DFT results

* amorphous In-Ga-O with In:Ga = 3:1, O atom (bonded to 1 In and 2 Ga at 1.86 to 2.25 Å), quenched structure 2, no defects: HSE06 on r2SCAN geometries (remark: such values missed their lab check; a learned potential made the glass) ¹⁷O quadrupole coupling C_Q (eQV_zz/h) 4.35 MHz
* non-crystalline In–Ga–Zn oxide with [In]:[Ga]:[Zn] = 2:3:1, O atom (bonded to 3 Ga; 3.54 Å from the defect) at an O vacancy (charge +2; the missing O was bonded to 1 In, 1 Ga and 1 Zn; nearest metals In at 2.8 Å, Zn at 2.9 Å, Ga at 3.1 Å, In at 3.3 Å and Ga at 3.5 Å): r2SCAN (remark: such values missed their lab check; a learned potential made the glass; includes a lasting rearrangement of the glass) ¹⁷O quadrupole coupling C_Q (eQV_zz/h) 5.61 MHz, asymmetry parameter η of the electric field gradient tensor 0.22
* non-crystalline In–Ga–Zn oxide with [In]:[Ga]:[Zn] = 1:1:2, O atom (neighbours Zn at 1.92 Å (which has 4 O), Zn at 1.96 Å (3 O), In at 2.17 Å (5 O), In at 2.29 Å (6 O); 3.41 Å from the defect) at an O vacancy holding one H (charge -1; as H on metal; the missing O was bonded to 1 In, 1 Ga and 2 Zn; nearest metals Zn at 1.9 Å, Zn at 1.9 Å, In at 2.5 Å, Ga at 2.9 Å and In at 3.4 Å): LAK on r2SCAN geometries (remark: such values missed their lab check; a learned potential made the glass; it may ionize in a larger cell; metals trap two of the electrons, and in HSE06 such forms are almost never as stable as charge +1; includes a lasting rearrangement of the glass) ¹⁷O quadrupole coupling C_Q (eQV_zz/h) 2.02 MHz, asymmetry parameter η of the electric field gradient tensor 0.33
* am-InGaZnO4, O atom (bonded to 3 In and 1 Zn; 2.65 Å from the defect) at an O vacancy holding one H (charge +1; as H on metal; the missing O was bonded to 3 In and 1 Ga; nearest metals In at 2.1 Å, In at 2.2 Å, Ga at 2.3 Å, In at 2.3 Å and Ga at 3.3 Å): LAK on r2SCAN geometries (remark: such values missed their lab check; a learned potential made the glass) ¹⁷O quadrupole coupling C_Q (eQV_zz/h) 4.16 MHz
* non-crystalline In–Ga–Zn oxide with [In]:[Ga]:[Zn] = 1:1:4, O atom (bonded to 4 Zn; 3.15 Å from the defect) at an O vacancy holding two H (charge +2; as one H on metal and a hydroxyl; the missing O was bonded to 1 Ga and 2 Zn; nearest metals Ga at 1.8 Å, Zn at 1.9 Å, Zn at 2.9 Å, Ga at 3.3 Å and Zn at 3.4 Å): r2SCAN (remark: such values missed their lab check; a learned potential made the glass) ¹⁷O quadrupole coupling C_Q (eQV_zz/h) 1.60 MHz, asymmetry parameter η of the electric field gradient tensor 0.14
* non-crystalline In–Ga–Zn oxide with [In]:[Ga]:[Zn] = 4:1:1, O atom (bonded to 3 In at 2.06 to 2.18 Å), quenched structure 1, no defects: LAK on r2SCAN geometries (remark: such values missed their lab check; a learned potential made the glass) ¹⁷O quadrupole coupling C_Q (eQV_zz/h) 5.32 MHz
* non-crystalline In–Ga–Zn oxide with [In]:[Ga]:[Zn] = 10:1:1, O atom (bonded to 3 In; 2.61 Å from the defect) at interstitial H (charge +1; as a hydroxyl; nearest metals In at 2.5 Å, In at 2.6 Å, In at 2.8 Å, In at 2.9 Å and In at 2.9 Å): HSE06 on r2SCAN geometries (remark: such values missed their lab check; a learned potential made the glass; the structure isn't a minimum in HSE06; includes a lasting rearrangement of the glass) ¹⁷O quadrupole coupling C_Q (eQV_zz/h) 6.00 MHz
* amorphous In-Ga-Zn oxide (In:Ga:Zn = 2:1:1), O atom (bonded to 1 In, 1 Ga and 1 Zn at 1.80 to 2.07 Å), defect-free, quenched sample 1: LAK on r2SCAN geometries (remark: such values missed their lab check; a learned potential made the glass; the sign means little, as η is near 1) ¹⁷O quadrupole coupling C_Q (eQV_zz/h) 3.83 MHz
* non-crystalline In–Ga–Zn oxide with [In]:[Ga]:[Zn] = 4:2:3, O atom (bonded to 3 In and 1 Ga; 3.26 Å from the defect) at an O vacancy holding one H (charge +1; as H on metal; the missing O was bonded to 2 In and 2 Zn; nearest metals In at 2.0 Å, Zn at 2.2 Å, In at 2.3 Å, Zn at 2.6 Å and In at 3.4 Å): LAK on r2SCAN geometries (remark: such values missed their lab check; a learned potential made the glass) ¹⁷O quadrupole coupling C_Q (eQV_zz/h) 2.74 MHz
* amorphous Ga-Zn-O with Ga:Zn = 2:1, O atom (bonded to 1 Ga and 2 Zn; 3.65 Å from the defect) at an O vacancy holding one H (charge -1; as H on metal; the missing O was bonded to 2 Ga and 1 Zn; nearest metals Ga at 1.3 Å, Ga at 2.0 Å, Zn at 2.1 Å, Ga at 3.1 Å and Ga at 3.3 Å): LAK on r2SCAN geometries (remark: such values missed their lab check; a learned potential made the glass; metals trap two of the electrons, and in HSE06 such forms are almost never as stable as charge +1) ¹⁷O quadrupole coupling C_Q (eQV_zz/h) 5.11 MHz
* non-crystalline In–Ga–Zn oxide with [In]:[Ga]:[Zn] = 5:1:3, O atom (bonded to 2 In and 1 Ga; 2.63 Å from the defect) at an O vacancy (charge +2; the missing O was bonded to 4 In; nearest metals In at 2.2 Å, In at 2.4 Å, In at 2.4 Å, In at 2.4 Å and Zn at 3.6 Å): r2SCAN (remark: such values missed their lab check; a learned potential made the glass) ¹⁷O quadrupole coupling C_Q (eQV_zz/h) 5.65 MHz, asymmetry parameter η of the electric field gradient tensor 0.43
* am-Ga2O3, O atom (bonded to 3 Ga at 1.87 to 1.90 Å), quenched structure 2, no defects: LAK on r2SCAN geometries (remark: such values missed their lab check; a learned potential made the glass) ¹⁷O quadrupole coupling C_Q (eQV_zz/h) 5.23 MHz